CH<sub>3</sub>OH(ads) → CH<sub>3</sub>(ads) + OH(ads) on Mo(110) at an acac precoverage of 2.3 nm⁻², 1.75 nm² cell, acac: acetylacetonate; harmonic transition-state theory on r2SCAN+rVV10//rev-vdW-DF2 (remark: the same calculation in rev-vdW-DF2 missed its lab check on clean surfaces' barriers; the layer rearranges into a lower form than its reference; the layer has a lower arrangement that the search missed; the barrier may be too low, as DFT didn't follow the whole path); log₁₀(k_−1/s⁻¹), reverse step, per site with θ = 1 for each reacting adsorbate, T = 300 °C: -11.8
otherwise bare Si(001)-2×1, band of the Sn-H stretch of SnH bonded to three Si (one mode per cell) at the reacting site before the step H* + H* → H2(g) (at the two atoms of one dimer (Si-H and Sn-H)), A<sub>cell</sub> = 2.4 nm²; GGA-PBEsol; mean bond length ⟨r⟩ of the stretching bonds: 1.720 Å
BP (F-43m) with C on 1.56% of the P sites (6.7×10²⁰ cm⁻³), periodic array of neutral dopants, at the undoped r2SCAN lattice, no spin-orbit coupling; TASK on r2SCAN geometries (remark: not checked against measurements); VBM shift upon doping, with host-core alignment: 0.065 eV; spectral weight retained by the valence band edge: 99 %; C contribution to the valence band maximum: 1.4 %; doping-induced conduction band edge shift (aligned at the host cores): 0.051 eV; unfolded weight at the conduction band edge E<sub>c</sub>: 99 %; C contribution to the conduction band minimum: 0.1 %
Ge, substitutional Cd atom (CdGe), at the measured lattice, charge -1, spin 1/2, about Cs symmetry, nucleus: Ge with 3 Ge at 2.41 to 2.45 Å and 1 Cd at 2.52 Å, 4.12 Å from the atom with the most spin, mean of 2 alike; HSE (remark: probably depends on the cell's size; sensitive to the k-mesh); Voronoi atomic spin population ρ: 0.042 electrons; l = 0 projected spin population in the atom's PAW sphere: 0.002 electrons; site-projected net spin of p character (PAW sphere): 0.023 electrons; d-orbital spin population in the atom's PAW sphere: 0.001 electrons
Ti at the Σ19 (331)[1-10] symmetric tilt grain boundary in fcc Al, substituting for Al, 2.88 solute atoms per nm²; LAK + Landauer transport (remark: the same calculation in r2SCAN missed its lab check on pure metals' clean boundaries; may not be converged); additional specific resistance due to the solute: 0.273 fΩ m²; resistance-area product: 0.655 fΩ m²; mean electron reflection probability: 46.9 %; Landauer conductance divided by cross-sectional area: 0.7155 ×10¹⁵ S/m²
Rh segregant at the N-terminated Cu(111)/TiN(111) coincidence interface, areal solute density 1/0.66 nm⁻², commensurate 4:3 surface cells, θ = 30°, ε(TiN) = -2.4%, -2.4%; r²SCAN (remark: not checked against measurements; an idealized interface, with no sites tried inside the TiN); free-surface segregation energy of a substitutional solute in copper, segregated to the Cu fracture surface (negative if bound): 0.11 eV
Co(N,N,N',N'-tetramethylethylenediamine)(C<sub>2</sub>H<sub>5</sub>)Cl* + H* → Co(N,N,N',N'-tetramethylethylenediamine)Cl* + C<sub>2</sub>H<sub>6</sub>* on Co(0001), tmeda: tetramethylethylenediamine; harmonic transition-state theory on r2SCAN+rVV10//rev-vdW-DF2 (remark: the same calculation in rev-vdW-DF2 missed its lab check on barriers; a pose with a barely broken bond is lower; its magnetic state may differ from rev-vdW-DF2's; the barrier may be far too high, as the path may not begin at the reactant's lowest pose; further bonds break past the saddle); log₁₀(k_−1/s⁻¹), reverse step, per site with θ = 1 for each reacting adsorbate, T = 300 °C: -8.1
amorphous Ga<sub>2</sub>O<sub>3</sub> (a-Ga<sub>2</sub>O<sub>3</sub>), Ga atom (bonded to 4 O; 3.87 Å from the defect) at interstitial H (charge +1; as a hydroxyl; nearest metals Ga at 2.3 Å, Ga at 2.6 Å, Ga at 2.7 Å, Ga at 2.7 Å and Ga at 2.9 Å); LAK on r2SCAN geometries (remark: such values missed their lab check; a learned potential made the glass); C_Q(⁷¹Ga): -20.2 MHz
amorphous indium-gallium oxide (1:5 In:Ga), O atom (bonded to 1 In and 2 Ga; 2.94 Å from the defect) at an O vacancy (charge +2; the missing O was bonded to 3 Ga; nearest metals Ga at 1.6 Å, Ga at 2.4 Å, Ga at 3.1 Å, In at 3.3 Å and Ga at 3.6 Å); r²SCAN (remark: such values missed their lab check; a learned potential made the glass; includes a lasting rearrangement of the glass); oxygen-17 quadrupolar coupling C_Q: 6.21 MHz; η (EFG): 0.46
4H-SiC, complex formed by an O interstitial and a substitutional Mg impurity at the Si site (O<sub>i</sub>–Mg<sub>Si</sub>), 4H host, S = 1/2 center on the quasi-cubic silicon lattice site, net charge +1, near-C1 geometry; DD-PBE0 on HSE06 geometries; total carbon spin population: 0.90 electrons; total magnesium spin population: 0.06 electrons; total oxygen spin population: 0.00 electrons; total silicon spin population: 0.04 electrons
wurtzite AlN in P63mc, Pd on Al's site, charge -2, spin 1/2, about Cs symmetry, nucleus: Pd with 4 N at 2.15 to 2.31 Å, part of the defect and with the most spin; HSE (remark: transition-metal guests' couplings missed their lab check; the orbital term is left out, and may be large); smallest-magnitude principal value of the ¹⁰⁵Pd hyperfine tensor: 1.18 MHz; ¹⁰⁵Pd principal hyperfine constant A<sub>2</sub> (middle in magnitude): 89.8 MHz; largest-magnitude principal value of the ¹⁰⁵Pd hyperfine tensor: 148 MHz; core-polarisation contribution to the isotropic ¹⁰⁵Pd hyperfine constant: 22.3 MHz
β-Si<sub>3</sub>N<sub>4</sub> in No. 176, complex formed by a missing N atom and a substitutional Hf impurity at the Si site (VN–HfSi), N site in a shell of 3 Si, mean radius 1.73 Å, charge states 0 and -1 with net moments of 1 μB and 0 μB respectively; HISS; configuration coordinate displacement ΔQ for the 0/-1 transition: 1.65 amu^½ Å; maximum ionic displacement between the 0 and -1 charge states: 0.12 Å